Simulation summary

## Sn$_{3}$PbSSe$_{2}$Te (No. 47)
DFT (LDA) results
mean atomic volume: 26 Å³ per atom

## Ta$_{2}$O$_{5}$(010) slab (No. 65), film thickness 13.0 Å
PW91 results
computed electronic band gap: 0.9 eV
measured: bulk Ta2O5 (phase not stated): band gap 3.85 eV (crystalline)

## In$_{2}$MoO$_{6}$(001) slab (No. 136), film thickness 19.3 Å
DFT (PBE) results
average nearest-neighbour interatomic distance: 1.978 Å
geometric slab thickness excluding atomic radii: 17.32 Å
minimum distance between any two atoms: 1.889 Å

## baddeleyite-type NbNO(010) slab (No. 14), film thickness 5.0 Å
DFT (r2SCAN) results
ionisation energy: 3.2 eV

## Tl$_{3}$AsSe$_{3}$ (No. 160)
GW (G₀W₀@PBE) results
computed electronic band gap: 1.2 eV
measured: band gap 1.3 eV

## Ag4Al (R-3m), In substituting for Ag (next to 9 Ag and 3 Al), 25% In
DFT (LDA) results
D(E) averaged from about 0.4 eV below to about 0.4 eV above E$_{F}$: 0.298 states/eV per atom

## InAs (No. 156), As$_{\mathrm{In}}^{0}$ center, 36-atom cell, As-rich growth conditions
PET-OMat-S (machine-learned potential) results
E$_{form}$: 0.9 eV

## FeIr3 (Pm-3m), (111) surface, 4.3 Å film
DFT (PBEsol) results
remark: doubtful
E$_{surf}$: 2.8 J/m^2

## YScInAlN$_{4}$ (No. 6)
vdW-DF results
remark: doubtful: it includes the strain energy of another functional's geometry
formation energy: -1.2 eV/atom

## trirutile MgTa$_{2}$O$_{6}$(001) slab, film thickness 9.2 Å
HSE06@PBE results
conduction band minimum below the vacuum level: 4.3 eV

## LiTaO3 (Cmcm), F substituting for O (next to 2 Li and 1 Ta), 16.7% F
hybrid DFT (HSE06) results
remark: doubtful
net spin magnetic moment per cell: 0.311 Bohr magnetons
largest single-site spin moment (m$_{max}$): 0.112 Bohr magnetons

## wurtzite CdSe (No. 186), I$_{\mathrm{Se}}$ center, 25% I doping
hybrid DFT (HSE06) results
remark: doubtful
net spin magnetic moment per cell: 0.125 Bohr magnetons
largest single-site spin moment (m$_{max}$): 0.041 Bohr magnetons

## Na$_{3}$PSe$_{4}$ (No. 114)
PBE0@PBE results
computed electronic band gap: 2.7 eV

## InCu$_{3}$O$_{2}$ (No. 166), Mn$_{\mathrm{In}}$ center, 1 out of 4
DFT (PBE) results
net spin magnetic moment per cell: 4.096 Bohr magnetons
largest single-site spin moment (m$_{max}$): 3.829 Bohr magnetons

## Na$_{2}$HF (No. 123)
r2SCAN+D3(BJ) results
incompressibility: 40 GPa

## HfTiN2 (P-6m2), (11-20) surface, 7.6 Å film
DFT (PBE) results
average nearest-neighbour interatomic distance: 2.080 Å
geometric slab thickness excluding atomic radii: 6.132 Å
minimum distance between any two atoms: 1.962 Å

## Rh (Fm-3m), (001) surface, 9.5 Å film
DFT (PBEsol) results
average nearest-neighbour interatomic distance: 2.634 Å
geometric slab thickness excluding atomic radii: 7.451 Å
minimum distance between any two atoms: 2.622 Å

## MnPS$_{3}$ (No. 12), 2D form, 2 layers thick
r2SCAN+rVV10 results
remark: not the ground state
conduction band minimum below the vacuum level: 4.9 eV

## WSiC2 (R3m)
optB88-vdW results
D(E) averaged from about 0.4 eV below to about 0.4 eV above E$_{F}$: 0.405 states/eV per atom

## half-Heusler ScPdSb(110) slab (No. 216), film thickness 6.7 Å
DFT (PBEsol) results
E$_{surf}$: 1.4 J/m^2

## cubic GaP, P$_{\mathrm{i}}^{0}$ center, 32-atom supercell
DFT (PBE) results
remark: doubtful
net spin magnetic moment per cell: 0.000 Bohr magnetons
largest single-site spin moment (m$_{max}$): 0.000 Bohr magnetons

## MgAgAs-type ScAuSn(110) slab, film thickness 4.5 Å
hybrid DFT (HSE06) results
remark: doubtful: the step to a band edge, which was taken from another method's bands, may not hold here
conduction band minimum below the vacuum level: 3.5 eV

## BiSb3Se3Te3 (Cm), Ti substituting for Sb (site 1 of 3), 1 in 9
PBE+D3(BJ) results
remark: doubtful: the moment doesn't fit the electron count, so bands are partly filled on this k-mesh
net spin magnetic moment per cell: 0.848 Bohr magnetons
largest single-site spin moment (m$_{max}$): 0.652 Bohr magnetons

## Cs$_{2}$AgYF$_{6}$ (No. 225), Y$_{\mathrm{Ag}}^{0}$ center, supercell size: 40 atoms, reference: pure elements
SevenNet-l3i5 (machine-learned potential) results
E$_{form}$: -4.5 eV